Simulation summary

DFT (r2SCAN) run on HgZn2S2Te (No. 44), (100) facet, 4.0 Å film finished: computed min. direct gap = 2.398 eV
hybrid DFT (HSE06) run on CsScCdBr6 (No. 149) finished: computed min. direct gap = 4.314 eV
hybrid DFT (HSE06) run on Lu2S2Te (Immm) finished: computed min. direct gap = 2.958 eV, directionally averaged hole effective mass (harmonic mean) = 0.326 m₀
HISS run on CsRbPdSe2 (Imm2), (100) surface, 11.5 Å film finished: computed min. direct gap = 1.086 eV
HSE12 run on InTiF5 (No. 44), (010) facet, 13.4 Å film finished: computed min. direct gap = 2.875 eV
DFT (r2SCAN) run on RaAs2O6 (No. 162), (10-11) facet, 13.9 Å film finished: computed min. direct gap = 3.677 eV
HSE12 run on Al2PSb (I-42d), (110) surface, 4.1 Å film finished: computed min. direct gap = 2.797 eV
HISS run on LiVF6 (No. 12), (010) facet, 10.8 Å film finished: computed min. direct gap = 5.417 eV